Computed values

compound & case & method & remark & result \\
\hline
P21/c-HfO₂ & lattice-matched to the polar phase's (111) plane under -1% biaxial strain, in its own preferred orientation by energy & HSE06 on r²SCAN+rVV10 geometries & not checked against measurements; the monoclinic phase is strongly distorted & ΔE relative to the polar Pca2_1 film -4.7 meV per formula unit \\
Al₀.₇₅Sc₀.₂₅N (wurtzite), B content 8.33% of cation sites & (0001) film, -2% epitaxial strain, one Al₃₂Sc₁₂B₄N₄₈ SQS supercell & r²SCAN+rVV10 & not checked against measurements & clamped static relative permittivity perpendicular to the c axis 9.75; ε∥(0) for E ∥ c at fixed strain 11.34 \\
2H-MoS₂ & defect pair of N replacing S and N replacing S (NS–NS), 2H polytype, experimental lattice constants, charge state 0 & DFT (r2SCAN) & such values missed their lab check, which had only other elements & initial-state EB(defective) − EB(pristine) for Mo 3d, averaged over 3 atoms 1.9 Å from the defect center 0.17 eV; initial-state EB(defective) − EB(pristine) for S 2p, averaged over 11 atoms 3.5 Å from the defect center 0.00 eV; initial-state EB(defective) − EB(pristine) for Mo 3d, averaged over 5 atoms 4.8 Å from the defect center -0.03 eV; S 2p binding energy shift relative to defect-free bulk in the initial-state approximation (single atom 5.9 Å from the defect centre) 0.00 eV \\
gas-phase reaction CrF4 → CrF3 + F & - & a collision-limit estimate on r²SCAN-D4//PBE0-D3(BJ) & not checked against measurements & log10(k∞,max/s⁻¹) at 200 °C -29.2; log10(k∞,max/s⁻¹) at 300 °C -21.1; log10(k∞,max/s⁻¹) at 400 °C -15.3 \\
amorphous In₂O₃ (a-In₂O₃) & O atom (bonded to 4 In; 3.55 Å from the defect) at interstitial H (charge -1; as a hydroxyl; nearest metals In at 2.6 Å, In at 2.6 Å, In at 2.8 Å, In at 2.9 Å and In at 3.0 Å) & DFT (r2SCAN) & such values missed their lab check; a learned potential made the glass; it may ionize in a larger cell; metals trap two of the electrons, and in HSE06 such forms are almost never as stable as charge +1; includes a lasting rearrangement of the glass & electric quadrupole coupling constant C_Q of the O-17 nucleus -3.14 MHz; ηQ 0.77 \\
short-circuited TaN(111)/Al₀.₇₅Sc₀.₂₅N(0001)/TaN(111) capacitor with a wurtzite film and N-terminated electrodes & film thickness 8 cation planes, less abundant cation ordered in zigzag chains, rock-salt-structured TaN strained in-plane to match the film, atomically sharp interfaces, single-domain state & r²SCAN+rVV10 & not checked against measurements; an electrode reconstructed & out-of-plane internal field E_int in the film (positive if parallel to the polarization) 2.7 MV/cm \\
OH-covered amorphous SiO₂ (4.1 nm⁻²) & etch step (*O)3SiF + H2O(g) → (*O)2SiF(OH) + *OH (H2O breaking the Si-O back bond), initial Si site coordination: 1 F at 1.58 Å + 3 O at 1.60/1.61/1.64 Å, A_cell = 1.45 nm² & RPBE//r²SCAN+rVV10 & r2SCAN+rVV10 missed its lab check on barriers; a higher saddle may lie on the way; one patch of a glass that a learned potential made; one site of one small amorphous model; the reference surface relaxed to a lower form; the surface is metastable, as it has a lower form & energy barrier from the adsorbed state 1.15 eV; transition-state energy vs. reactants at infinite separation 0.87 eV; reverse barrier 2.16 eV \\
aqueous oxidation of the Si-H bond of Si(SiH3)3-H (a cluster model of silicon) by H2O2 with F⁻ & +3 explicit H2O, [preassociated etchant] = 1 M, stepwise oxidation & PBE0-D3(BJ)/SMD//B3LYP-D4 & this method missed its lab check & Gibbs free energy barrier at 25 °C (largest rise from the reactants or any preceding minimum) 114.2 kJ mol⁻¹; log10 of the per-bond transition state theory rate in s⁻¹ at 25 °C with 1 M preformed etchant complex -7.2 \\
gaseous CH2FBr⁺ & doublet, cation of: bromofluoromethane & ωB97X-D3(BJ) & - & net Hirshfeld spin population at the F site 0.00; net Hirshfeld spin population at the Br site 0.92 \\
Chevrel-phase Mo₆LuSe₈ & r2SCAN-optimized geometry & PBEsol + Boltzmann transport with a constant mean free path & the same calculation in r2SCAN missed its lab check; the mean Hall coefficient's sign depends on the scattering that is assumed; so anisotropic that a polycrystal's value can lie far from the mean & weak-field ordinary Hall coefficient at 295 K with the magnetic field along the a axis 8.35 ×10⁻¹⁰ m³/C; RH (ordinary, B → 0, B ∥ c, T = 295 K, negative if electron-like) -3.18 ×10⁻¹⁰ m³/C; directionally averaged low-field Hall coefficient R0 at T = 295 K 4.51 ×10⁻¹⁰ m³/C \\
fragmentation of adsorbed Ti(C₂H₄)Cl₃ into TiCl₃ and C₂H₄ adspecies on Al-terminated Al₃Ti(110) & - & optB88-vdW//rev-vdW-DF2 & the same calculation in rev-vdW-DF2 missed its lab check & reaction barrier measured from the adsorbed reactant 0.57 eV \\
gallium zinc oxide (amorphous, 5 Ga per 1 Zn) & Ga atom (bonded to 4 O; 3.87 Å from the defect) (the higher in coupling of 2 such) at an O vacancy holding one H (charge -1; as H on metal; the missing O was bonded to 3 Ga; nearest metals Ga at 1.6 Å, Ga at 1.8 Å, Ga at 2.1 Å, Ga at 3.4 Å and Ga at 3.4 Å) & DFT (r2SCAN) & such values missed their lab check; a learned potential made the glass; metals trap two of the electrons, and in HSE06 such forms are almost never as stable as charge +1 & ⁷¹Ga quadrupolar coupling constant C_Q 13.3 MHz; ηQ 0.38 \\